Computed values

Task: estimate the DD-PBE0 on HSE06 geometries result for the Hf_{Zr}–N_{O} complex in baddeleyite (zirconia) (charge +2, spin 1/2, on the O site with 3 Zr at a mean 2.09 Å, about C1 symmetry, nucleus: Zr with 7 O at 2.03 to 2.29 Å, 3.12 Å from the atom with the most spin) (remark: the isotropic part is numerically unsure by about 3 MHz; the isotropic part lacks core polarization).
Answer: isotropic hyperfine parameter a for zirconium-91 -17.9 MHz

Task: estimate the rev-vdW-DF2 result for AlH(CH3) adsorbed on Al/Ni-terminated NiAl(110) precovered with 5.3 CH3 per nm² (0.94 nm² cell) (remark: this method missed its lab check on clean surfaces).
Answer: formation energy relative to Al(s) and CH4(g) -0.55 eV and change in adsorption energy relative to the clean surface (positive = weaker binding) -0.06 eV

Task: estimate the RPBE ΔSCF on r2SCAN+rVV10 geometries result for a surface Rh atom (bonded to 9 Rh, and to Cl and Si of the adsorbate; 0.1 Å above the adsorbate-free surface's top heavy atom) beside the adsorbed product of the step SiCl4 → SiCl3* + Cl* on bare Rh(111) (coverage 1.01 per nm²) (remark: its lab check passed, but had no case like this; the product may have lower forms).
Answer: EB(Rh 3d5/2) (EF = 0, calibrated to one experimental line) 306.92 eV and ΔBE(Rh 3d5/2) vs. the substrate peak -0.30 eV

Task: estimate the r2SCAN result for the B_{Si}–Mn_{i} complex in silicon-I (total spin moment of 5 μB in the +1 charge state and 4 μB in the 0 charge state).
Answer: generalised configuration coordinate offset ΔQ between the +1 and 0 charge states 0.87 amu^½ Å and maximum ionic displacement between the +1 and 0 charge states 0.06 angstrom

Q: What does LAK on r2SCAN geometries give for an O atom (bonded to 1 Ga and 3 Zn; 2.47 Å from the defect) at an O vacancy (charge 0; the missing O was bonded to 2 Ga and 1 Zn; nearest metals Zn at 1.6 Å, Ga at 1.7 Å, Ga at 2.4 Å, Ga at 3.1 Å and Ga at 3.2 Å) in amorphous Ga-Zn-O with Ga:Zn = 2:1 (remark: such values missed their lab check; a learned potential made the glass)?
A: The ¹⁷O quadrupole coupling constant (C_Q) is -2.90 MHz.

Task: estimate the PBEsol (partly with r2SCAN force constants) + T-matrix and Boltzmann transport result for a Sn_{As} center in zinc-blende gallium arsenide in F-43m, #216 (1 × 10^20 defects per cm^3, each with charge +1 and 2 unpaired electrons, no phonon scattering by free carriers) (remark: the same calculation in r2SCAN missed its lab check on dopants that give free carriers; the defect's scattering is probably a little low; leaves out scattering by the defect's spin or reorientation; rough, as its electronic state depends on the k-points).
Answer: phononic thermal conductivity kph at 200 K 30.3 W/(m K), phononic thermal conductivity kph at 400 K 16.7 W/(m K) and phononic thermal conductivity kph at 600 K 11.6 W/(m K)

Q: What does r2SCAN+rVV10 with HSE06 band edges give for P on S's site in stibnite Sb2S3 in Pnma (on the 4c site with 3 Sb neighbours at a mean 2.72 Å, in the growth that favours it most, with chemical potentials relative to the elements of 0 eV for P and -0.53 eV for S) (remark: not checked against measurements)?
A: The defect formation energy with EF halfway between the VBM and CBM is 0.69 eV.

Q: What does r2SCAN molecular dynamics give for one impact of a neutral 25 eV Ar atom on α-cristobalite SiO2 (101) with 4.9 Q3 silanols/nm², after 2.5 HF/nm² was added (normal incidence, impact parameters 1.30 Å to O (1.1 Å deep) and 0.26 Å to Si (2.1 Å deep), slab at 0 K, depth measured from the topmost host atom, positive inward) (remark: one trajectory, not a mean)?
A: The projectile depth d(t = 1.2 fs) is -3.53 angstrom, the projectile depth d(t = 7.1 fs) is -2.88 angstrom, the projectile depth d(t = 13 fs) is -2.23 angstrom, the projectile depth d(t = 18.9 fs) is -1.58 angstrom, the projectile depth d(t = 24.9 fs) is -0.94 angstrom and the projectile depth d(t = 30.9 fs) is -0.31 angstrom.